crystal  space group  method  result
Tl2CuBeF6  #15  r2SCAN meta-GGA  density ρ 6.32 g/cc; cohesive energy per atom 4.11 eV atom⁻¹
Mg2FeTcO6  R3  r2SCAN+U  magnetic moment per atom 0.30 μB/atom